With LDA, we obtain for a Br dopant on a Se site (Br_Se) in tetragonal NpSbSe (#129) (1/8 substitution) a density of states within about 0.4 eV of the Fermi energy of 2.214 states/eV per atom, a degree of spin polarisation around E_F of 89.15 %, a M_tot per cell of 31.03 μB and a largest on-site spin moment of 3.599 μB.
Calculations on a Cd dopant on a Zn site (Cd_Zn) (site 3 of 3) in tetragonal Ca₂Zn₄AlGe₃ (#115) (1/16 substitution) with LDA yield a density of states within about 0.4 eV of the Fermi energy of 0.207 states/eV per atom.
With r²SCAN, we obtain for a neutral Ag-on-Au antisite in AuAgIn (I4mm) (27-atom cell) a density of states within about 0.4 eV of the Fermi energy of 0.312 states/eV per atom.
Calculations on orthorhombic Rh₂Ag₂Cu₁₀TaAl (#42) with GGA-PBEsol yield a density of states within about 0.4 eV of the Fermi energy of 0.615 states/eV per atom.
With GGA-PBEsol, we obtain for a neutral Cu monovacancy (V_Cu) (site 2 of 3) in hexagonal AuCu₆Sn₅ (#187) (36 atoms per supercell) a density of states within about 0.4 eV of the Fermi energy of 0.380 states/eV per atom.
Calculations on ScPt4Al3 (R-3m) with r²SCAN yield a density of states within about 0.4 eV of the Fermi energy of 0.292 states/eV per atom.
Calculations on a Ge dopant on a Sn site (Ge_Sn) in tetragonal Ba₂Au₇Sn (#115) (1/4 substitution) with GGA-PBEsol (remark: doubtful: it relaxed to a cell whose proportions differ from the given one's by over 8%) yield a density of states within about 0.4 eV of the Fermi energy of 0.365 states/eV per atom.
Calculations on a neutral Ir interstitial in BaCaIr2N2 (P-4m2) (24-atom cell) with BLYP yield a density of states within about 0.4 eV of the Fermi energy of 0.324 states/eV per atom.
Calculations on hexagonal MgRh₂ (#194) with GGA-PBEsol yield a density of states within about 0.4 eV of the Fermi energy of 0.808 states/eV per atom, a Hill shear modulus of 59.18 GPa, an isotropic Young's modulus in the Voigt–Reuss–Hill (VRH) scheme of 159.3 GPa, an elastic constant C11 of 288.6 GPa, an elastic constant C12 of 130.2 GPa and an elastic constant C13 of 106.7 GPa.
Calculations on neutral vanadium on the Ta site in orthorhombic TaVMn (#74) (36 atoms per supercell) with r2SCAN+rVV10 (remark: doubtful: the cells may be in different spin or electronic states, so their differences needn't come from the stated change) yield a density of states within about 0.4 eV of the Fermi energy of 0.725 states/eV per atom.
With r²SCAN, we obtain for Zr6N5O (C2/m) a density of states within about 0.4 eV of the Fermi energy of 0.345 states/eV per atom, a Hill shear modulus of 136.9 GPa, an isotropic Young's modulus in the Voigt–Reuss–Hill (VRH) scheme of 346.6 GPa, a ν_H of 0.266, a longitudinal sound velocity v_l (polycrystalline) of 7.694 km s⁻¹ and a shear sound speed (polycrystalline) of 4.346 km s⁻¹.
Calculations on monoclinic WTiSn₂S₈ (#12) with r²SCAN yield a density of states within about 0.4 eV of the Fermi energy of 0.390 states/eV per atom.
Calculations on hexagonal AlIn₇ (#187) with GGA-PBEsol yield a density of states within about 0.4 eV of the Fermi energy of 0.457 states/eV per atom and a mixing energy relative to Al and In in the P63/mmc structure of 56.71 meV per atom.
Calculations on neutral C in an interstitial position (Cᵢ) in hexagonal AgCu₆In (#187) (24 atoms per supercell) with GGA-PBEsol yield a density of states within about 0.4 eV of the Fermi energy of 0.278 states/eV per atom.
Calculations on a Ti dopant on a vanadium site (Ti_V) in orthorhombic VCrB₂ (#38) (1/7 substitution) with r2SCAN+SOC yield a density of states within about 0.4 eV of the Fermi energy of 0.475 states/eV per atom.
Calculations on a neutral Au monovacancy (V_Au) in monoclinic PdAu₂Al₆ (#12) (45 atoms per supercell) with LDA yield a density of states within about 0.4 eV of the Fermi energy of 0.334 states/eV per atom.